Computed values

C$_{13}$H$_9$NO$_3$ (P$\bar{1}$, No. 2) by r²SCAN+rVV10 shifted to the HSE06 gap => Abbe value 9.3
C$_7$H$_9$FO$_2$ (C2/c, No. 15) by r²SCAN+rVV10 shifted to the HSE06 gap => Abbe value 12
Cs$_2$PdF$_5$ (P4/mmm, No. 123) by r²SCAN shifted to the HSE06 gap => Abbe value 4.1
AgF$_2$ (Immm, No. 71) by r²SCAN+rVV10 shifted to the HSE06 gap => Abbe value 5.4